DFT results

- Sn2Rh2Sr (P4/nmm): r2SCAN meta-GGA bare intraband plasma frequency ħω_p 3.67 eV, minimum Drude plasma frequency over polarization directions 2.41 eV, lowest plasmon frequency 12.13 eV, quasi-static Q_LSPR (−ε_1/ε_2) at 633 nm 0.49, total solar absorptance of an opaque surface 37 %, visible light transmission (VLT) through a 10 nm film 37 %